{"formula": "ZrTiPd₆", "sg": "P6₃/mmc", "xc": "EAM (force field)", "volume [Å³/atom]": 16.4}
{"formula": "lithium zirconate (Li₂ZrO₃)", "sg": "Cmmm", "case": "(100) facet, 4.2 Å film", "xc": "hybrid DFT (HSE06)", "surface energy [J/m2]": 0.74}
{"formula": "WMoCrC₃", "sg": "Amm2", "xc": "DFT-PBEsol", "remark": "doubtful: it relaxed to a cell whose proportions differ from the given one's by over 8%", "density of states within about 0.4 eV of the Fermi level [states/eV per atom]": 0.256, "shear modulus (Hill average) [GPa]": 262.9, "Young's modulus (Hill average) [GPa]": 639.1, "Poisson's ratio (Hill average)": 0.215, "longitudinal speed of sound in a polycrystal [km/s]": 8.251, "transverse speed of sound in a polycrystal [km/s]": 4.968}
{"formula": "HgZn3Se2Te2", "sg": "R3m", "xc": "MACE-MPA-0 (machine-learned potential)", "bulk modulus [GPa]": 44}
{"formula": "In₈Bi₃P₅", "sg": "C2", "xc": "PET-OMat-S (machine-learned potential)", "energy of formation [eV/atom]": -0.02}
{"formula": "Ti₂Sn₃S₆Se₄", "sg": "P3m1", "case": "neutral vacant sulfur site (site 2 of 6), 45-atom cell, from the pure elements", "xc": "DFT (r2SCAN)", "remark": "doubtful: it includes the strain energy of another functional's geometry", "defect formation energy [eV]": 1.96}
{"formula": "LaIrCoP2", "sg": "I-4m2", "case": "As substituting for P, 25% As", "xc": "TM", "density of states within about 0.4 eV of the Fermi level [states/eV per atom]": 0.652}
{"formula": "gallium oxide (Ga₂O₃)", "sg": "P6₃/mmc", "case": "neutral vacant oxygen site (4-fold site), 40-atom cell", "xc": "HSEsol", "calculated widest gap near the Fermi level [eV]": 2.418, "calculated gap between filled and empty levels [eV]": 2.418, "measured": "undoped Ga2O3 (monoclinic, C2/m): band gap 4.9 eV"}
{"formula": "Ta₅Al₃", "sg": "Fmmm", "case": "substitutional scandium on the tantalum site (14-fold site), 1 in 20", "xc": "DFT-PBEsol", "density of states within about 0.4 eV of the Fermi level [states/eV per atom]": 0.528}
{"formula": "YSiO", "sg": "R-3m", "case": "neutral nitrogen interstitial, 24-atom cell", "xc": "DFT (r2SCAN)", "calculated widest gap near the Fermi level [eV]": 0.334, "calculated gap between filled and empty levels [eV]": 0.000}
{"formula": "InGaB₂As₄", "sg": "P1", "case": "(010) facet, 3.7 Å film", "xc": "hybrid DFT (HSE06)", "calculated smallest direct gap [eV]": 2.167}
{"formula": "MnCu2Al Heusler alloy", "sg": "Fm-3m", "xc": "DFT (r2SCAN)", "energy of formation [eV/atom]": -0.24}